Simulation summary

Compound, Symmetry, Case, Method, Remark, Result
Σ9 [1-10] ATGB with (5 5 11) and (1 1 13) boundary planes in Al (fcc), -, -, RPBE, not checked against measurements; may depend on the cell's size, W_sep (work of separation) 1.42 J m-2
"Lu,Nb:Hf0.5Zr0.5O2, orthorhombic Pbcn, 12.5% Lu + 12.5% Nb on cation sites", -, "relaxed lattice parameters and positions (zero stress), one Hf12Zr12Lu4Nb4O64 SQS, no configurational averaging", DFT-r2SCAN, not checked against measurements, energy referenced to the polar Pca21 structure 26.4 meV per formula unit
Mg substituting for one Ti atom at a depth of 4.2 Å in Al-terminated γ-TiAl(110), -, indices in the basis of the four-atom cell's lattice vectors, RPBE on rescaled rev-vdW-DF2 geometries, the same calculation in rev-vdW-DF2 missed its lab check on pure metals, "E_sub (Mg replacing Ti, solid Mg and Ti as references) 0.81 eV"
non-crystalline SiO2 layer over a non-crystalline InGaZnO4 underlayer, -, In atom (bonded to 6 O at 2.07 to 2.32 Å; 2.0 Å into the amorphous InGaZnO4 from the interface) in a stack, HSE06 ΔSCF, atoms' shifts narrowly missed their lab check; one small model of the interface, ΔBE(In 3d) vs. the amorphous InGaZnO4 interior mean -0.25 eV
gas-phase dissociation HCOOMe → OCH3 + HCO, -, parent molecule: methyl formate, PBE0-D3(BJ)//ωB97X-D3(BJ), not checked against measurements, bond dissociation energy D_0 4.14 eV
(0001) face of beta-Si3N4 bearing 6.0 OH and 6.0 NH species per square nanometre, -, "Hf atom (in Cl3Hf; bonded to 3 Cl, and to O of the surface) of the adsorbed product of the step O-H* + HfCl4 → O-HfCl3* + HCl, coverage = 0.67/nm2", r2SCAN+rVV10, "the surface is metastable, as it has a lower form; the product may have lower forms", "minimum bond distance r_min(Hf–Cl) 2.31 Å; longest Hf–Cl bond 2.33 Å; Hf–O bond length to the surface 1.89 Å; height along the surface normal, measured from the adsorbate-free slab's topmost heavy atom 1.9 Å"
Rh, Fm-3m, "in biaxial tension in (111), equal strains in the plane, free along its normal", DFT-PBEsol, past the first instability in r2SCAN, mean in-plane Cauchy stress at a biaxial strain of 10% 34.2 GPa; mean in-plane Cauchy stress at a biaxial strain of 12% 35.8 GPa; mean in-plane Cauchy stress at a biaxial strain of 14% 36.3 GPa; mean in-plane Cauchy stress at a biaxial strain of 16% 35.4 GPa
oxidative-addition intermediate in the homogeneous gas reaction between RuCl2(CO)2 and H2 that produces RuH2Cl2(CO)2, -, "S = 0, new bonds formed and old bonds not yet broken", ωB97X-D3(BJ), -, interatomic distance for the H–H bond that undergoes cleavage 0.80 Å; H–H Mayer bond order (breaking bond) 0.72; d(Ru–H) for the bond formed by the reaction 1.89 Å; Mayer bond order (MBO) of the Ru–H bond created during the reaction 0.23
Ga2O3 (amorphous), -, "Ga atom (bonded to 4 O; 3.71 Å from the defect) at an O vacancy (charge +2; the missing O was bonded to 3 Ga; nearest metals Ga at 2.0 Å, Ga at 2.1 Å, Ga at 2.7 Å, Ga at 3.0 Å and Ga at 3.0 Å)", DFT-r2SCAN, such values missed their lab check; a learned potential made the glass, ⁷¹Ga QCC (C_Q) 16.9 MHz; ηQ 0.64
the aqueous cleavage of the Si-H bond of SiH(SiH3)2-H (a cluster model of silicon) by OH⁻, -, "1 further explicit water, etchant at 1 mol/L, associative path", DLPNO-CCSD(T)/CBS//B3LYP-D4 plus ωB97M-V/SMD solvation, "this method missed its lab check; the change with temperature is unreliable; with so few waters the separated reactants lie too high, so the etchant seems too reactive", "log10 k (Eyring, per bond, k in s⁻¹, 80 °C, 1 M etchant) 4.2"
gaseous SiF2(NHMe), -, name: difluoro(methylamido)silicon, ωB97M-V//ωB97X-D3(BJ), -, Si 3p character of the excess-electron orbital in the relaxed anion 39 %; Si 3s character of the excess-electron orbital in the relaxed anion 34 %; F 2p character of the excess-electron orbital in the relaxed anion 11 %; N 2p character of the excess-electron orbital in the relaxed anion 5 %; share of the attached electron's orbital in the relaxed anion not accounted for by the isolated atoms' occupied shells 4 %; RMS radius of the excess-electron orbital in the relaxed anion 1.7 Å
W 3-atom cluster supported on TiN(111) with a complete O layer occupying the next layer of N sites, -, "lowest-energy isomer identified, without surface reaction", RPBE, the same calculation in r2SCAN+rVV10 missed its lab check; rests on an intact structure that is metastable against reacting with the surface; an idealized termination, binding energy per atom relative to isolated adatoms (positive = bound) 0.68 eV; E_(N−1) + E1 − EN (adsorbed clusters and isolated adatom) 1.89 eV; E_form per atom (vs. bulk metal) 3.45 eV; Eb/n relative to isolated gas-phase atoms (positive = bound) 4.21 eV
L12 PdCu3, -, -, r2SCAN + Boltzmann transport with electron-phonon scattering, this method missed its lab check, "phonon-limited electrical resistivity at 295 K 2.75 uOhm cm; λ_mfp at 295 K, from ρλ/ρe-ph 29.4 nm"
a (110) superlattice of rock-salt SrO and BaO, -, "1 and 1 cation planes in turn, stress-free, space group P4mm, pseudocubic axes a ≤ b", r2SCAN+rVV10, "not checked against measurements; functionals disagree on how polar it is; the cell is polar, so this may be a frozen ferroelectric's response", polarization estimated from nominal ionic charges 2.2 μC/cm²
gas-phase electron-impact dissociative ionization Ni(allyl) + e⁻ → allyl⁺ + Ni + 2e⁻, -, -, PBE0-D3(BJ)//ωB97X-D3(BJ), not checked against measurements, minimum energy thermochemically required for the reaction at 0 K 10.03 eV
amorphous SiO2 layer between (0001)-oriented ruthenium electrodes with an additional 1.1 oxygen atoms per square nanometre, -, O atom (bonded to 1 Si at 1.61 Å and 1 Ru at 1.99 Å with an angle of 121°; 2.0 Å into the amorphous SiO2 from the electrode's outer plane) in a stack, LAK ΔSCF on r2SCAN geometries, atoms' shifts narrowly missed their lab check; one small model of the interface; the shift's zero is unsure by a few tenths of an eV, ΔEB(O 1s) relative to the a-SiO2 average taken 3–5.5 Å from the metal electrode -2.82 eV
electron-impact ion-pair formation of Ir⁺ and S⁻ from gas-phase IrS, -, -, r2SCAN-D4//ωB97X-D3(BJ), "not checked against measurements; includes a large, rough spin-orbit shift; a ground state's spin is unsure", minimum energy thermochemically required for the reaction at 0 K 11.33 eV
the reaction C2H5* → C2H4* + H* on Al-terminated θ-CuAl2(001) precovered with 10.9 O per nm², -, 1.46 nm² cell, optB88-vdW//rev-vdW-DF2, the same calculation in rev-vdW-DF2 missed its lab check on clean surfaces' barriers; the surface itself rearranges; an adsorbed state may be short-lived; the layer has a lower arrangement that the search missed; may include a further rebuilding of the surface, "forward barrier Ea,fwd, referenced to the adsorbed reactant 1.35 eV"
gas-phase oxygen transfer Ir(acac)(CO)2 + N2O → IrO(acac)(CO)2 + N2, -, acac: acetylacetonate, transition-state theory with Eckart tunneling on ωB97M-V//ωB97X-D3(BJ), this method missed its lab check on rates, "log10 rate constant (cm3 molecule-1 s-1, 100 °C, high-P limit) -38.0; log10 rate constant (cm3 molecule-1 s-1, 200 °C, high-P limit) -32.7; log10 rate constant (cm3 molecule-1 s-1, 300 °C, high-P limit) -29.2; log10 rate constant (cm3 molecule-1 s-1, 400 °C, high-P limit) -26.7"
"amorphous multicomponent oxide with In, Ga and Zn cations in a mole ratio of 1:3:2", -, "O atom (neighbours Zn at 1.88 Å (which has 4 O), Zn at 1.95 Å (4 O), In at 2.12 Å (5 O)), melt-quench model no. 2, without defects, 1 eV smearing, energy calibration from the experimental ZnO peak position", LAK with a full core hole on r2SCAN geometries, such values missed their lab check; a learned potential made the glass, onset energy of the oxygen K-edge NEXAFS spectrum at the 0.25 Mb level 530.95 eV; center of mass of the O K-edge XAS spectrum between 528 and 548 eV 538.49 eV; O K-edge NEXAFS peak position (1st of 5) 532.2 eV; hν at the 2nd of 5 O K-edge absorption maxima 535.0 eV; O K-edge photoabsorption peak location (no. 3 of 5) 538.1 eV; energy of the 4th of 5 peaks in the oxygen K-edge X-ray absorption spectrum 540.6 eV
conversion of adsorbed CHC and adsorbed oxygen into adsorbed C2 and adsorbed OH on Ir(111), -, -, harmonic transition-state theory on r2SCAN+rVV10//rev-vdW-DF2, the same calculation in rev-vdW-DF2 missed its lab check on barriers, "lg(kf/s⁻¹) at 200 °C, site-normalised, unit coverages -3.8; lg(kf/s⁻¹) at 300 °C, site-normalised, unit coverages -0.8; lg(kf/s⁻¹) at 400 °C, site-normalised, unit coverages 1.3; log10 of the site-normalized backward rate constant in s⁻¹ at unit coverages, 300 °C 7.2"
clean Si(100)-p(2×2) buckled-dimer surface after addition of 3.4 HBr per nm², -, "recoil ejection of Br from the surface, T = 0 K, cell area A = 1.18 nm², outward recoil ⊥ surface, outermost Br bound to 1 surface Si", HSE06 on r2SCAN geometries, the same calculation in r2SCAN missed its lab check on differences between elements' cohesive energies, "unrelaxed binding energy of Br (cost of removal as a neutral atom, all atoms fixed) 3.60 eV"
a (110) superlattice of perovskite SrTiO3 and BaTiO3, -, "1 and 3 cation planes in turn, stress-free, space group Pm", r2SCAN+rVV10, not checked against measurements, O weight at the valence band maximum (VBM) 0.99; relative contribution of Ti orbitals to the CB edge 0.91; relative contribution of O orbitals to the CB edge 0.07
the aqueous cleavage of the Zr-O bond of Zr(OH)3-OZr(OH)3 (a cluster model of ZrO2) by F⁻, -, "3 further explicit waters, etchant at 1 mol/L, a path on which the metal first binds the new group", LC-ωPBE-D3(BJ)/SMD//B3LYP-D4, "this method missed its lab check; the metal has fewer neighbors than in many solids, so may react far more easily than its film; the metal may hold too few waters; ωB97M-V's barriers on metals are below measured ones; forms with a further bridge, which can be much lower, were left out", "effective activation Gibbs energy at 25 °C (maximum rise above the lowest preceding minimum, reactants and off-path minima included) 50.6 kJ mol⁻¹; log10 k (Eyring, per bond, k in s⁻¹, 25 °C, 1 M etchant) 3.9"